Calculated properties

At the r2SCAN meta-GGA level, V-phase Ti₄Ni₄Si₇ shows a density of 5.39 g/cm³, an energy above competing phases of -12 meV/atom, a cohesive energy of 5.39 eV/atom and a states at Fermi level of 0.51 per eV per atom.
According to r2SCAN+U, trigonal AgNi₃O₂F₆ in P3̄m1 has a density of 4.77 g/cm³, an energy above competing phases of 218 meV/atom and a states at Fermi level of 0.22 per eV per atom.